DFT results

| Compound | Space group | Case | Theory | Remark | Result |
|---|---|---|---|---|---|
| LaRh<sub>3</sub>B<sub>2</sub> | P6/mmm, #191 | (10-11)-oriented surface | r2SCAN | - | specific surface energy 1.47 J m-2 |
| 3C-BN voltage-blocking layer 10 µm thick with a dopant concentration of 8·10¹⁵ cm⁻³ | - | - | PBEsol | - | energy relative to the constituent binaries 0.0 meV atom⁻¹ |
| zinc-doped GaSb containing 40 mol% AlSb, with a dopant concentration of 10^18 cm⁻³, after growth in 10^−3 bar of hydrogen at 520 °C and anion share 0.5 followed by annealing at 350 °C | - | - | HSE (33% exact exchange) defect energies in mass action | - | decimal logarithm of the hole number density per cubic centimetre 17.92; log₁₀ of the solubility C<sub>sol</sub> in cm⁻³ 20.10; supersaturation Δμ -0.730 eV |
| Os overlayer on Ru(0001) at a temperature of 100 °C and a pressure of 10 Pa | - | - | RPBE | - | lowest energy of exchange with the subsurface layer -0.13 eV; activation barrier for OH + H 0.75 eV |
| TiTc4OsN2 | P-6m2 | (10-11) surface | r2SCAN | - | specific surface energy 2.98 J m-2 |
| Tl impurity in Cu at 500 °C and −0.5 GPa | - | - | PBEsol | positive pressure is hydrostatic tension | exchange barrier E<sub>ex</sub> 0.296 eV; solute-induced relaxation volume 11.5 Å^3; attempt frequency ν<sub>0</sub> 2.31 THz |
| NaNi<sub>2</sub>Ga | Fm-3m, #225 | - | r2SCAN | - | net magnetic moment μ 0.09 μB per atom |
| crystal of AlSb grown at anion share 0.6 and a temperature of 900 °C, with zinc doping of 10^19.95 per cm³ | - | - | Our DFT code (r2SCAN) | - | decimal logarithm of the hole number density per cubic centimetre 19.95; acceptor transition level relative to the VBM 0.0334 eV; supersaturation Δμ -0.378 eV |
| K<sub>2</sub>W<sub>3</sub>P<sub>3</sub> | P-6m2, #187 | - | PBE | - | crystal density 6.26 g/cm³; signed distance to the hull of all other phases (positive above) 72 meV atom⁻¹; cohesive energy 4.97 eV per atom; density of states at the Fermi energy 0.63 per eV per atom |
| KY<sub>2</sub>MnO<sub>5</sub> | Immm, #71 | - | r2SCAN+U | - | maximum atomic magnetic moment μ<sub>max</sub> 3.19 μB; saturation magnetic polarisation J<sub>s</sub> 0.00 T; ferromagnetic stabilization energy relative to the lowest competing magnetic order -67 meV per magnetic atom |
| cadmium thiogallate (CdGa<sub>2</sub>S<sub>4</sub>) | I-42m, #121 | (103)-oriented surface | r2SCAN+rVV10 | - | semilocal ionisation potential IP = E<sub>vac</sub> − E<sub>V</sub> 6.83 eV; semilocal EA 4.61 eV |
| ThCu<sub>4</sub>Al<sub>8</sub> | I4/mmm, #139 | hydrogen at an interstitial site | r2SCAN | - | binding energy E<sub>b</sub> of one inserted H atom -0.61 eV; volume occupied by a single inserted H atom 1.9 Å^3; net cell magnetic moment change ΔM for one added H atom 0.00 μB |
| ordered Ba<sub>0.5</sub>Sr<sub>0.5</sub>Al<sub>3</sub> | Amm2, #38 | - | r2SCAN | - | crystal density 3.20 g/cm³; signed distance to the hull of all other phases (positive above) 31 meV atom⁻¹; cohesive energy 3.43 eV per atom; density of states at the Fermi energy 0.37 per eV per atom |
| TlNi<sub>2</sub>Se<sub>2</sub> | I4/mmm, #139 | - | PBE | - | crystal density 7.73 g/cm³; signed distance to the hull of all other phases (positive above) 42 meV atom⁻¹; cohesive energy 3.62 eV per atom; density of states at the Fermi energy 0.97 per eV per atom |
| Si: silicon with 1 As and 2 Ga added, and 1 Si removed, structure 57c824 | - | - | Our DFT code (PBEsol) | - | energy relative to the starting structure -0.18 eV |
| lithium-doped ZnO with a dopant concentration of 10^20 cm⁻³, annealed at 430 °C after growth at 1300 °C, an anion share of 1 and a hydrogen partial pressure of 10^−0.3 bar | - | - | VASP (PBEsol) | hydrogen from H2 or its compound with the anion, whichever gives it the lower chemical potential | Fermi level E<sub>F</sub> at T = 300 K 0.0654 eV; acceptor transition level relative to the VBM 0.234 eV; log₁₀ of the solubility C<sub>sol</sub> in cm⁻³ 21.48; supersaturation Δμ -0.877 eV |